First-principles data

| compound | symmetry | case | theory | energy of formation [eV] |
|---|---|---|---|---|
| Pb₅ZnS₅Te | P1 | neutral lead vacancy (next to 3 S), 24-atom host supercell, chemical potentials taken from the elemental phases | PBEsol | 2.26 |